* reaction MoHCp(CO)3* → MoHCp(CO)2* + CO* on Mo(110) precovered with 9.1 CO per nm², simulation cell of 1.75 nm² in the surface plane: harmonic transition-state theory on rev-vdW-DF2 (remark: this method missed its lab check on clean surfaces' barriers; the saddle has no imaginary mode on a rigid slab; any barrier to entering the layer is left out; may be too fast, as any rise to the separated fragments isn't counted) log10 of the unblocked reaction probability per gas-surface encounter at 300 °C (no blocking by the layer) 0.0
* the reaction Si2Cl6* → SiCl2SiCl3* + Cl* on Si-terminated Mo3Si(110) precovered with 3.0 CO per nm², 1.35 nm² cell: harmonic transition-state theory on optB88-vdW//rev-vdW-DF2 (remark: the same calculation in rev-vdW-DF2 missed its lab check on clean surfaces' barriers; any barrier to entering the layer is left out; DFT didn't follow the whole path; may be too fast, as any rise to the separated fragments isn't counted) log10 of the unblocked reaction probability per gas-surface encounter at 300 °C (no blocking by the layer) -0.1
* the reaction N2H4* → 2 NH2* on Ir(111) precovered with 1.9 acac per nm², 1.61 nm² cell, acac: acetylacetonate: harmonic transition-state theory on optB88-vdW//rev-vdW-DF2 (remark: the same calculation in rev-vdW-DF2 missed its lab check on clean surfaces' barriers; any barrier to entering the layer is left out) log10 of the unblocked reaction probability per gas-surface encounter at 300 °C (no blocking by the layer) 0.0
* CH3CH2I* → CH3CHI* + H* on ethylbenzene-precovered Ru(0001) (1.3 molecules/nm²), 1.59 nm² cell, PhEt: ethylbenzene: harmonic transition-state theory on RPBE//rev-vdW-DF2 (remark: any barrier to entering the layer is left out; further bonds break past the saddle) log10 of the unblocked reaction probability per gas-surface encounter at 300 °C (no blocking by the layer) -15.1
* reaction HCl* → Cl* + H* on Si-terminated NbSi2(10-12) precovered with 9.1 Cl per nm², simulation cell of 1.53 nm² in the surface plane: harmonic transition-state theory on RPBE//rev-vdW-DF2 (remark: the layer has a lower arrangement that the search missed; the surface itself rearranges; counts from the reactant's rearranged layer; the search may have missed a lower arrangement of the layer; may include a further rebuilding of the surface) log10 of the unblocked reaction probability per gas-surface encounter at 300 °C (no blocking by the layer) -15.3
* Si3H8(ads) → SiH3SiHSiH3(ads) + H(ads) on TiSi2(111) (C54 phase, Si termination, F precoverage 15.4 nm⁻²), simulation cell of 1.36 nm² in the surface plane: harmonic transition-state theory on rev-vdW-DF2 (remark: this method missed its lab check on clean surfaces' barriers; the layer has a lower arrangement that the search missed; the surface itself rearranges; counts from the reactant's rearranged layer; the top may be too high, as its layer is in a higher form than the reactant's; may include a further rebuilding of the surface) log10 of the unblocked reaction probability per gas-surface encounter at 300 °C (no blocking by the layer) -23.3
* reaction Al(CH3)2Cl* → Al(CH3)2* + Cl* on Al-terminated RuAl(100) precovered with 2.5 Me-amd per nm², 1.61 nm² cell, Me-amd: N,N'-dimethylacetamidinate: harmonic transition-state theory on optB88-vdW//rev-vdW-DF2 (remark: the same calculation in rev-vdW-DF2 missed its lab check on clean surfaces' barriers; the saddle has no imaginary mode on a rigid slab; the layer rearranges into a higher form than its reference, and a lower one may exist; any barrier to entering the layer is left out; may be too fast, as any rise to the separated fragments isn't counted) log10 of the unblocked reaction probability per gas-surface encounter at 300 °C (no blocking by the layer) 0.0
* Al(CH3)2Cl* → Al(CH3)Cl* + CH3* on the (111) face of Al3Sc, Al/Sc-terminated, with 5.2 I nm⁻² preadsorbed, simulation cell of 1.16 nm² in the surface plane: harmonic transition-state theory on optB88-vdW//rev-vdW-DF2 (remark: the same calculation in rev-vdW-DF2 missed its lab check on clean surfaces' barriers; the layer rearranges into a higher form than its reference, and a lower one may exist; any barrier to entering the layer is left out; may be too fast, as any rise to the separated fragments isn't counted) log10 of the unblocked reaction probability per gas-surface encounter at 300 °C (no blocking by the layer) -5.1
* the reaction Pt(CH3)3(Cp)* → Pt(CH2)(CH3)2(Cp)* + H* on Pt(111): harmonic transition-state theory on RPBE//rev-vdW-DF2 log10 of the reactive sticking probability at 300 °C -14.0
* elementary step RhF6* → RhF5* + F* on C2H5-covered Rh(111) with 5.0 preadsorbed C2H5 per nm², simulation cell of 1.01 nm² in the surface plane: harmonic transition-state theory on rev-vdW-DF2 (remark: this method missed its lab check on clean surfaces' barriers; any barrier to entering the layer is left out; may be too fast, as any rise to the separated fragments isn't counted) log10 of the unblocked reaction probability per gas-surface encounter at 300 °C (no blocking by the layer) 0.0
* elementary step H2* → 2 H* on the Si-terminated (10-12) surface of TaSi2 bearing 9.2 preadsorbed Cl per nm², simulation cell of 1.53 nm² in the surface plane: harmonic transition-state theory on rev-vdW-DF2 (remark: this method missed its lab check on clean surfaces' barriers; the layer has a lower arrangement that the search missed; the surface itself rearranges; counts from the reactant's rearranged layer; the top may be too high, as its layer is in a higher form than the reactant's; may include a further rebuilding of the surface; the layer is metastable; getting through the layer probably has a higher barrier) log10 of the unblocked reaction probability per gas-surface encounter at 300 °C (no blocking by the layer) -6.0
* decomposition of surface-bound SiH2Cl2 to surface-bound SiH2Cl and Cl on Si-terminated CoSi2(111) bearing a Cp precoverage of 4.0 per nm², simulation cell of 1.49 nm² in the surface plane: harmonic transition-state theory on RPBE//rev-vdW-DF2 (remark: the layer has a lower arrangement that the search missed; the barrier may be too low, as DFT didn't follow the whole path) log10 of the unblocked reaction probability per gas-surface encounter at 300 °C (no blocking by the layer) -24.6
* reaction Ni(acac)2* → Ni(CH3C(O)CC(CH3)O)(acac)* + H* on Al/Ni-terminated NiAl(110) precovered with 1.8 CH3CH(CH2)CH3 per nm², 1.64 nm² cell, acac: acetylacetonate: harmonic transition-state theory on r2SCAN+rVV10//rev-vdW-DF2 (remark: the same calculation in rev-vdW-DF2 missed its lab check on clean surfaces' barriers; any barrier to entering the layer is left out; may be too fast, as any rise to the separated fragments isn't counted) log10 of the unblocked reaction probability per gas-surface encounter at 300 °C (no blocking by the layer) -4.6
* reaction Ti(CH3)Cl3* → Ti(CH2)Cl3* + H* on Al-terminated γ-TiAl(110) precovered with 8.8 Cl per nm², simulation cell of 1.37 nm² in the surface plane: harmonic transition-state theory on r2SCAN+rVV10//rev-vdW-DF2 (remark: the same calculation in rev-vdW-DF2 missed its lab check on clean surfaces' barriers; the layer has a lower arrangement that the search missed; the surface itself rearranges; counts from the reactant's rearranged layer; the search may have missed a lower arrangement of the layer; may include a further rebuilding of the surface; the layer is metastable; the slab's lower magnetic state isn't used; may be too fast, as any rise to the separated fragments isn't counted) log10 of the unblocked reaction probability per gas-surface encounter at 300 °C (no blocking by the layer) -10.8
* Al(CH3)2Cl* → Al(CH3)Cl* + CH3* on Br-precovered, Al-terminated Al3Ti(110) (8.6 Br/nm²), simulation cell of 1.4 nm² in the surface plane: harmonic transition-state theory on rev-vdW-DF2 (remark: this method missed its lab check on clean surfaces' barriers; the layer has a lower arrangement that the search missed; counts from the reactant's rearranged layer; the top may be too high, as its layer is in a higher form than the reactant's; may include a further rebuilding of the surface; a lower path, on which other bonds change too, may exist; only an estimate, as no saddle converged; may be too fast, as any rise to the separated fragments isn't counted) log10 of the unblocked reaction probability per gas-surface encounter at 300 °C (no blocking by the layer) -41.3
* reaction Cu(hfac)(cod)* → Cu(hfac)* + cod* on Al-terminated θ-CuAl2(001) precovered with 1.6 hfac per nm², 1.83 nm² cell, cod: 1,5-cyclooctadiene, hfac: hexafluoroacetylacetonate: harmonic transition-state theory on RPBE//rev-vdW-DF2 (remark: the barrier may be far too high, as the path may not begin at the reactant's lowest pose; the surface itself rearranges; the layer rearranges into a higher form than its reference, and a lower one may exist; may be too fast, as any rise to the separated fragments isn't counted; further bonds break past the saddle) log10 of the unblocked reaction probability per gas-surface encounter at 300 °C (no blocking by the layer) -21.1
* reaction Ni(dmap)2* → Ni(dmap)* + dmap* on Ni/Si-terminated NiSi(111) precovered with 3.9 CH3 per nm², 1.54 nm² cell, dmap: 1-dimethylamino-2-propoxide: harmonic transition-state theory on r2SCAN+rVV10//rev-vdW-DF2 (remark: the same calculation in rev-vdW-DF2 missed its lab check on clean surfaces' barriers; the barrier may be far too high, as the path may not begin at the reactant's lowest pose; the saddle has no imaginary mode on a rigid slab; the layer rearranges into a higher form than its reference, and a lower one may exist; DFT didn't follow the whole path; may be too fast, as any rise to the separated fragments isn't counted) log10 of the unblocked reaction probability per gas-surface encounter at 300 °C (no blocking by the layer) -3.0
* the reaction CO* → C* + O* on Si-terminated tetragonal WSi2(112) precovered with 9.6 CO per nm², 1.24 nm² cell: harmonic transition-state theory on r2SCAN+rVV10//rev-vdW-DF2 (remark: the same calculation in rev-vdW-DF2 missed its lab check on clean surfaces' barriers; the layer has a lower arrangement that the search missed; the surface itself rearranges; the search may have missed a lower arrangement of the layer; may include a further rebuilding of the surface; the layer is metastable) log10 of the unblocked reaction probability per gas-surface encounter at 300 °C (no blocking by the layer) -7.0